Calculated properties

With VASP (PBE), we obtain for a 20 µm, 7 × 10¹⁵ cm⁻³ doped 4H-SiC epilayer (remark: an upper limit) a log₁₀ of the tunnelling current density J_t at the breakdown voltage of -20 A/cm². With Band-to-band tunnelling model with HSE06 gap and PBE momentum matrix elements, we obtain for a cubic (3C) C drift region of thickness 10 µm and dopant density 7 × 10^15 cm^-3 (remark: an upper limit) a log₁₀ of the tunnelling current density J_t at the breakdown voltage of -20 A/cm². With Band-to-band tunnelling model with HSE06 gap and PBE momentum matrix elements, we obtain for a 20-µm-thick wurtzite BP drift layer doped at 2×10¹⁵ cm⁻³ (remark: an upper limit) a log₁₀ of the tunnelling current density J_t at the breakdown voltage of -20 A/cm².